Simulation summary

[SOGGA] In4P3Sb (Amm2): bulk modulus B_0 = 60 GPa
[PET-OMat-S (machine-learned potential)] orthorhombic Ag2PbS2Te (Imm2): bulk modulus B_0 = 41 GPa
[PET-MAD-S 1.6 (machine-learned potential)] rhombohedral SrThBr6 (R-3): bulk modulus B_0 = 12 GPa
[rVV10] tetragonal MgAt2 (P4_2/nmc): bulk modulus B_0 = 15 GPa
[r2SCAN] calcite LuBO3 (R-3c): bulk modulus B_0 = 160 GPa
[PBEsol] Be2Zn2TeS3 (Cm): bulk modulus B_0 = 76 GPa
[PBEsol] trigonal Sn4Ge7Pb (P3m1): bulk modulus B_0 = 51 GPa
[PET-MAD-S 1.6 (machine-learned potential)] rhombohedral Cu8SF6 (R-3): bulk modulus B_0 = 65 GPa
[PBEsol] trigonal Sc2O2Se (P-3m1): bulk modulus B_0 = 138 GPa
[PBEsol] rhombohedral SrIn2P2 (R-3m): bulk modulus B_0 = 56 GPa
[SevenNet-l3i5 (machine-learned potential)] monoclinic InGaAl4N4P2 (Cm): bulk modulus B_0 = 98 GPa
[PBEsol] trigonal LiRuF6 (P312): bulk modulus B_0 = 27 GPa
[r2SCAN] In4P3As (R-3m): bulk modulus B_0 = 81 GPa
[PET-MAD-S 1.6 (machine-learned potential)] monoclinic TaNbWSi6 (P2): bulk modulus B_0 = 179 GPa
[PBEsol] monoclinic ZrTe2 (P2_1/m): bulk modulus B_0 = 54 GPa
[LDA] tetragonal MgBeSi2P4 (I-4): bulk modulus B_0 = 90 GPa